First-principles data

Compound & Functional & Remark & ΔE_seg (reference: most stable solute site in bulk Ru, negative = segregation favored) [eV] \\
\hline
Zr diffusion along the (11-21)[1-100] symmetric tilt grain boundary in hcp Ru & r2SCAN & this method missed its lab check & -0.54 \\